Computed values

Within r2SCAN meta-GGA, the (11-20) O3-type sodium titanium disulfide surface (10.4-Å-thick slab) is found to have a mean NN distance of 2.487 angstrom, a slab thickness between the outermost nuclei of 9.274 angstrom and a minimum distance between any two atoms of 2.318 angstrom. Rb4CuAu3O8 in Cm, #8 was studied in r2SCAN meta-GGA (remark: doubtful), where its directionally averaged hole effective mass (harmonic mean) equals 2.242 mₑ.